formula  symmetry  theory  result
As$_{2}$SbSeY$_{4}$  P2/m, monoclinic  r²SCAN+rVV10  per-atom electron population of the occupied Y(4d) states 2.0; per-atom electron population of the occupied Sb(5s) states 1.5; Sb 5s-band center vs. E$_{F}$ (occupied states) -9.74 eV; per-atom electron population of the occupied Sb(5p) states 3.9; Sb 5p-band center vs. E$_{F}$ (occupied states) -2.75 eV; per-atom electron population of the occupied As(4s) states 1.5
C12H14AgF6N6Sb  C2/c  r²SCAN+rVV10  per-atom electron population of the occupied C(2p) states 2.6; C 2p-band center vs. VBM (occupied states) -5.93 eV; per-atom electron population of the occupied N(2p) states 3.3; N 2p-band center vs. VBM (occupied states) -4.92 eV; per-atom electron population of the occupied H(1s) states 0.7; H 1s-band center vs. VBM (occupied states) -6.19 eV
CuNa$_{5}$O$_{2}$S  P4/mmm, tetragonal  r²SCAN  per-atom electron population of the occupied Cu(3d) states 9.5; Cu 3d-band center vs. VBM (occupied states) -1.51 eV; per-atom electron population of the occupied O(2p) states 5.3; O 2p-band center vs. VBM (occupied states) -2.51 eV; per-atom electron population of the occupied S(3p) states 5.4; S 3p-band center vs. VBM (occupied states) -1.46 eV
Cl$_{4}$F$_{2}$OsTl$_{2}$  C2/m, monoclinic  r²SCAN+rVV10  per-atom electron population of the occupied Cl(3p) states 5.3; Cl 3p-band center vs. VBM (occupied states) -3.41 eV; per-atom electron population of the occupied F(2p) states 5.5; F 2p-band center vs. VBM (occupied states) -5.25 eV
CaRh$_{6}$Si$_{4}$  P-6m2, hexagonal  r²SCAN  per-atom electron population of the occupied Rh(4d) states 8.4; Rh 4d-band center vs. E$_{F}$ (occupied states) -2.91 eV; per-atom electron population of the occupied Si(3p) states 2.7; Si 3p-band center vs. E$_{F}$ (occupied states) -4.23 eV
LaMg$_{3}$P$_{3}$  R-3, rhombohedral  r²SCAN  per-atom electron population of the occupied La(5d) states 1.9; per-atom electron population of the occupied La(4f) states 0.2; La 4f-band center vs. VBM (occupied states) -1.07 eV; per-atom electron population of the occupied P(3p) states 4.7; P 3p-band center vs. VBM (occupied states) -1.69 eV
Ti12SnBi3  Pmmm  r²SCAN  per-atom electron population of the occupied Bi(6s) states 1.6; Bi 6s-band center vs. E$_{F}$ (occupied states) -12.13 eV; per-atom electron population of the occupied Bi(6p) states 3.8; Bi 6p-band center vs. E$_{F}$ (occupied states) -3.99 eV
I$_{6}$O$_{18}$Rb$_{2}$Sc  R-3, rhombohedral  r²SCAN  per-atom electron population of the occupied O(2p) states 4.9; O 2p-band center vs. E$_{F}$ (occupied states) -2.07 eV
MnFe2AuN  P4/mmm  r²SCAN  per-atom electron population of the occupied N(2p) states 4.4; N 2p-band center vs. E$_{F}$ (occupied states) -6.30 eV
SrMgPd2Zn2  P-3m1  r²SCAN  per-atom electron population of the occupied Pd(4d) states 9.7; Pd 4d-band center vs. E$_{F}$ (occupied states) -3.05 eV; per-atom electron population of the occupied Zn(3d) states 10; Zn 3d-band center vs. E$_{F}$ (occupied states) -7.32 eV
C$_{10}$H$_{8}$HgI$_{2}$N$_{2}$S$_{2}$  C2/c, monoclinic  r²SCAN+rVV10  per-atom electron population of the occupied C(2p) states 2.8; C 2p-band center vs. VBM (occupied states) -5.03 eV; per-atom electron population of the occupied S(3p) states 3.8; S 3p-band center vs. VBM (occupied states) -3.04 eV; per-atom electron population of the occupied I(5p) states 5.5; I 5p-band center vs. VBM (occupied states) -0.67 eV
AsLa$_{3}$Te$_{2}$  Immm, orthorhombic  r²SCAN+rVV10  per-atom electron population of the occupied La(5d) states 2.1; per-atom electron population of the occupied La(4f) states 0.2; La 4f-band center vs. E$_{F}$ (occupied states) -2.20 eV; per-atom electron population of the occupied As(4s) states 1.5; As 4s-band center vs. E$_{F}$ (occupied states) -10.66 eV; per-atom electron population of the occupied As(4p) states 3.8
Ge$_{2}$Ni$_{9}$Ta  P4/mmm, tetragonal  r²SCAN  per-atom electron population of the occupied Ge(4p) states 3.1; Ge 4p-band center vs. E$_{F}$ (occupied states) -5.14 eV
fluorite-type H$_{2}$Yb  -  r²SCAN  per-atom electron population of the occupied Yb(5d) states 1.7; Yb 5d-band center vs. E$_{F}$ (occupied states) -4.01 eV; per-atom electron population of the occupied Yb(4f) states 13.7; Yb 4f-band center vs. E$_{F}$ (occupied states) -0.59 eV; per-atom electron population of the occupied H(1s) states 1.1; H 1s-band center vs. E$_{F}$ (occupied states) -4.68 eV
Cl$_{5}$K$_{2}$LiMg  Cmc2$_{1}$, orthorhombic  r²SCAN+rVV10  per-atom electron population of the occupied K(3p) states 6.0; K 3p-band center vs. VBM (occupied states) -11.08 eV; per-atom electron population of the occupied Cl(3p) states 5.8; Cl 3p-band center vs. VBM (occupied states) -1.23 eV
Cs2Li4BiSb  Pmm2  r²SCAN+rVV10  per-atom electron population of the occupied Cs(5p) states 6.0; Cs 5p-band center vs. VBM (occupied states) -9.80 eV; per-atom electron population of the occupied Bi(6s) states 1.7; Bi 6s-band center vs. VBM (occupied states) -9.71 eV; per-atom electron population of the occupied Bi(6p) states 4.8; Bi 6p-band center vs. VBM (occupied states) -1.13 eV